First-principles data

Formula; Case; Functional; Remark; Result
a free-standing (001) film of 6 cation layers cut from monoclinic (P21/c) Hf0.5Zr0.5O2; Hf and Zr in alternate planes, with 2 H2O taken up on each face per 27 Å² cell; one-shot HSE06 on r2SCAN+rVV10 orbitals and geometries; "not checked against measurements; sensitive to the arrangement of H; the k-mesh can miss a band edge"; "IE (higher-E_vac face) 7.26 eV; ionisation energy on the lower-vacuum-level side 7.01 eV; electron affinity χ on the side with the higher vacuum level 1.70 eV; electron affinity χ at the face with the lower vacuum level 1.45 eV; theoretical VBM–CBM gap (counting any surface states) 5.56 eV"
a free-standing (101) film of 8 cation layers cut from polar orthorhombic (Pca21) HfO2; polar axis c, at +1.5% biaxial strain, bare; HSE06 on r2SCAN+rVV10 geometries; "this method missed its lab check; it may have no barrier to the lower form; only metastable; the k-mesh can miss a band edge"; "bulk-based ionization potential (IP) of the positive polar face 6.30 eV; bulk-referenced IP on the negative side of the polarization 8.54 eV"
a free-standing (001) film of 2 cation layers cut from polar orthorhombic (Pca21) ZrO2; polar axis c, with 1 × (F⁻ added on the positive face and O replaced by F on the negative face) per 27 Å² cell, faces named by its polarization as cut; one-shot HSE06 on r2SCAN+rVV10 orbitals and geometries; "not checked against measurements; the film left that phase as it relaxed, and what it became depends on the search; the k-mesh can miss a band edge"; "ionization potential of the positively poled surface 9.53 eV; VBM depth below the vacuum level of the negative polar face 8.66 eV; depth of the conduction band minimum below the vacuum level of the positive polar face 4.16 eV; χ (P⁻ surface) 3.29 eV; theoretical VBM–CBM gap (counting any surface states) 5.37 eV"